Computed values

formula & symmetry & case & method & average nearest-neighbor distance ⟨d_NN⟩ [angstrom] & geometric slab thickness excluding atomic radii [angstrom] & shortest interatomic distance [angstrom] \\
\hline
intermetallic TiPtCuAl & F4̄3m, cubic & (110) facet, 8.6-Å-thick slab & DFT (r2SCAN) & 2.566 & 6.594 & 2.517 \\
intermetallic TaW₂Mo & Imm2, orthorhombic & (010) facet, 4.5-Å-thick slab & DFT (r2SCAN) & 2.641 & 2.413 & 2.584 \\
BaCF & C2/m & (010) surface, 10.8 Å film & hybrid DFT (HSE06) & 2.130 & 8.630 & 1.248 \\
Pd8InSn2 & Immm & (001) surface, 12.1 Å film & DFT (r2SCAN) & 2.693 & 10.34 & 2.634 \\
intermetallic VIrCuGa & F4̄3m, cubic & (110) facet, 14.7-Å-thick slab & DFT (PBEsol) & 2.512 & 12.92 & 2.411 \\
Pd₂Ni₃GeSi₃ & Amm2, orthorhombic & (010) facet, 10.7-Å-thick slab & DFT (PBEsol) & 2.324 & 10.21 & 2.225 \\
Au4ZnGe & Fddd & (010) surface, 8.9 Å film & DFT (PBEsol) & 2.676 & 6.901 & 2.661 \\
vanadium phosphide (VP₄) & C2/m, monoclinic & (001) facet, 4.9-Å-thick slab & DFT (r2SCAN) & 2.112 & 3.505 & 2.059 \\
Sr₂CdTeO₆ & C2/m, monoclinic & (010) facet, 11.5-Å-thick slab & hybrid DFT (HSE06) & 2.062 & 10.90 & 1.846 \\
intermetallic Nb₄RhPt₃ & P4/mmm, tetragonal & (110) facet, 5.9-Å-thick slab & DFT (r2SCAN) & 2.747 & 3.860 & 2.705 \\
cesium tantalum bromide (Cs₂TaBr₆) & Fm3̄m, cubic & (110) facet, 7.5-Å-thick slab & DFT (r2SCAN) & 2.817 & 7.294 & 2.537 \\
WMoGe2Si2 & Amm2 & (010) surface, 9.2 Å film & DFT (r2SCAN) & 2.534 & 7.368 & 2.505 \\
HfSbTe & Immm, orthorhombic & (100) facet, 3.8-Å-thick slab & DFT (r2SCAN) & 2.760 & 2.932 & 2.735 \\
intermetallic TiTaPtAl₃ & Amm2, orthorhombic & (110) facet, 8.2-Å-thick slab & DFT (r2SCAN) & 2.637 & 7.075 & 2.499 \\
intermetallic Ta₂Cr & I4/mmm, tetragonal & (001) facet, 9.7-Å-thick slab & DFT (r2SCAN) & 2.625 & 7.705 & 2.594 \\
titanium gold arsenide (Ti₆AuAs₂) & P6̄2m, hexagonal & (101̄0) facet, 6.1-Å-thick slab & DFT (r2SCAN) & 2.635 & 4.347 & 2.623 \\